Computed values

According to r2SCAN+rVV10, Br6 K2 Np1 Tl1 (P2_1/c) has an effective DOS Nv (T = 300 K) of 5.2e+20 per cm³, a splitting between the top valence band and the next same-spin band of 0.00 eV and an energy separation between the spin-up and spin-down valence-band maxima of 1.57 eV.
At the r2SCAN+U level, Ag1 Fe1 O6 Si2 (C2/c) shows a K0 of 135 GPa.
According to r2SCAN+rVV10, Sr2HfS4 (P21/m) has an electron effective mass mn* (density of states) of 0.68 m₀, a NC (300 K) of 1.4e+19 per cm³, an energy difference between the first and second conduction bands of 0.40 eV, a hole mass of 1.3 m₀, an effective hole mass for density of states calculations of 2.3 m₀ and an effective DOS Nv (T = 300 K) of 8.6e+19 per cm³.
According to DFT (r2SCAN), Cu3 Si2 Sr1 (C2/m) has a Re(ε) at 633 nm of -4.6 and an Im(ε) at 633 nm of 13.